DFT results

SrHf₃N₄ (space group P6₃/mmc, no. 194), P-for-N substitution (P_N) (6-fold site), sublattice concentration 1/24 / r²SCAN+rVV10 / density of states within about 0.4 eV of the Fermi level 0.230 states/eV per atom
Sc₄Rh₇Ge₆ (space group Im3̄m, no. 229), Bi-for-Ge substitution (Bi_Ge), 8.33% Bi substitution / mBEEF / density of states within about 0.4 eV of the Fermi level 0.396 states/eV per atom
Ta₂W₂SSe₇ (space group P3m1, no. 156), neutral Ta-site vacancy (V_Ta) (site 2 of 2), supercell of 48 atoms / r²SCAN+D3(BJ) / density of states within about 0.4 eV of the Fermi level 0.299 states/eV per atom
Nb6AlGa (space group Pm-3) / WC / density of states within about 0.4 eV of the Fermi level 1.282 states/eV per atom
Ni₆Zn₂Ge (space group P6̄2m, no. 189), neutral O interstitial (Oᵢ), supercell of 27 atoms / SOGGA / density of states within about 0.4 eV of the Fermi level 0.857 states/eV per atom
SrCa2Zn9 (space group C2/m), Na substituting for Ca, 1 in 6 / DFT (PBEsol) / density of states within about 0.4 eV of the Fermi level 0.408 states/eV per atom
La₂RuCo₃ (space group P6₃/mmc, no. 194) / DFT (PBEsol) / density of states within about 0.4 eV of the Fermi level 1.359 states/eV per atom
PtNi₅Al₆ (space group Pmmm, no. 47), neutral antisite Pt on the Al sublattice (Pt_Al) (next to 6 Al, 6 Ni and 2 Pt), supercell of 24 atoms / DFT (PBEsol) / density of states within about 0.4 eV of the Fermi level 0.470 states/eV per atom
NbTe₃, Ta-for-Nb substitution (Ta_Nb) in a sheet, sublattice concentration 1/8 / MS-B86bl / density of states within about 0.4 eV of the Fermi level 0.441 states/eV per atom
hexagonal BaFeO₃, Cl-for-Fe substitution (Cl_Fe) (site 2 of 2), sublattice concentration 1/6 / DFT (PBEsol) / density of states within about 0.4 eV of the Fermi level 0.374 states/eV per atom / spin polarisation near the Fermi level -45.68 % / net spin moment of the cell 14.73 μB / largest spin moment on one atom 2.963 μB
NiGa₂Al (space group P2₁/m, no. 11) / DFT (PBEsol) / density of states within about 0.4 eV of the Fermi level 0.272 states/eV per atom
Pd3CuZn (space group Cmcm), neutral Zn vacancy, 30-atom cell / DFT (PBEsol) / density of states within about 0.4 eV of the Fermi level 0.744 states/eV per atom